At the r2SCAN+rVV10 level, Pbca-Hf$_{0.5}$Zr$_{0.5}$O$_{2}$ (antipolar orthorhombic polymorph) (epitaxial constraint: polar phase (101), biaxial strain +3%, orientation of lowest energy for this phase, 1 SQS, Hf$_{16}$Zr$_{16}$O$_{64}$) shows an average Bader charge of Hf of 2.73 e, an average Bader charge of Zr of 2.69 e and an average Bader charge of O of -1.36 e.
According to CCSD(T) with measured sublimation enthalpies and rev-vdW-DF2's formation energy of the solid, the reaction Ir(C2H4)2Cp(g) + 15/7 AlH(CH3)2(g) → IrAl(s) + 8/7 AlCp(g) + 2 C2H4(g) + 25/7 CH4(g) has an enthalpy change of the reaction at 298 K of -3.42 eV.
At the r2SCAN+rVV10 level, BMe3 adsorbed on Si(111), with one H on each top Si atom (molecular adsorption, coverage 0.87 nm⁻²) shows a shortest nonbonded B···H distance between adsorbate B and surface H of 2.28 Å.
At the rev-vdW-DF2 level, the band of the Si-N stretch of NH2 bonded to Hf and Si (mixed with the rock of NH2 bonded to Hf and Si; one mode per cell) at the reacting site after the step N-H* + HfCl4 → N-HfCl3* + HCl on β-Si$_{3}$N$_{4}$(10$\bar{1}$0) with surface densities of 4.5 nm⁻² for NH$_{2}$ and 4.5 nm⁻² for NH (cell area 1.3 nm²) (remark: not checked against measurements; the product may have lower forms) shows an IR intensity per cell with the field normal to the surface of 2.6 km/mol.
At the HSE06-D3(BJ)//r2SCAN+rVV10 with a ωB97M-V cluster correction level, the etch step (*O)SnF3 + HF(g) + H2O(g) → *OH + H2O(g) + SnF4(g) (HF breaking the last Sn-O back bond, with H2O as the proton's relay; once the site has reacted with 2 HF; Sn in place of the reacting Si atom; the site also has a dative bond to *OH) on α-cristobalite SiO$_{2}$(101) surface with 4.9 single silanols/nm² (1.63 nm² surface cell) (remark: r2SCAN+rVV10 missed its lab check on barriers; a barrierless path may exist; a higher saddle may lie on the way; the saddle covers only a later part of the step) shows a transition-state energy relative to the separated reactants of -0.37 eV.
According to HSE06 hybrid DFT, oxygen interstitial near the heterointerface of an amorphous Al$_{2}$O$_{3}$ film on amorphous SiO$_{2}$ (depth of 5.5 Å in amorphous Al$_{2}$O$_{3}$ from interface 2, 1 O neighbor(s) in charge state +2, 2 Al neighbor(s) in charge state -2) (remark: one site in one model; includes a wider rearrangement of the stack; not converged with the cell's size; this method missed its lab check; includes rebonding) has an unrelaxed trap level (+1 → 0, initial-state geometry) above the valence band top of amorphous Al$_{2}$O$_{3}$ of 3.48 eV, a reorganization energy in the final charge state, q = +1 → 0 of 1.87 eV, an unrelaxed trap level (0 → +1, initial-state geometry) above the valence band top of amorphous Al$_{2}$O$_{3}$ of -0.06 eV, a reorganization energy in the final charge state, q = 0 → +1 of 1.68 eV and a configuration coordinate displacement ΔQ for the +1/0 transition of 5.7 amu^½ Å.
At the r2SCAN meta-GGA level, an O atom (bonded to 3 Ga; 2.52 Å from the defect) at interstitial H (charge -1; as a hydroxyl; nearest metals Ga at 2.4 Å, Ga at 2.5 Å, Ga at 2.7 Å, Ga at 2.8 Å and In at 3.2 Å) in a-In-Ga-O (cation ratio In:Ga = 1:2) (remark: such values missed their lab check; a learned potential made the glass; it may ionize in a larger cell; metals trap two of the electrons, and in HSE06 such forms are almost never as stable as charge +1; the sign means little, as η is near 1) shows a ¹⁷O NMR quadrupolar coupling parameter C_Q of -4.50 MHz and an electric field gradient asymmetry parameter of 0.98.
At the r2SCAN on r2SCAN+rVV10 geometries level, a surface Zr atom (bonded to 6 O; 1.3 Å below the adsorbate-free surface's top heavy atom) beside intact adsorbed GaMe3 on surface-hydroxylated m-ZrO$_{2}$($\bar{1}$11) (4.5 OH_br/nm²) (adsorbate coverage of 0.75 per nm²) (remark: a bond of the surface opens; less sure, as electrons probably drifted into a level that the hole pulls down) shows a Bader charge on core-ionised Zr, counting the hole's positive charge of 2.68 e.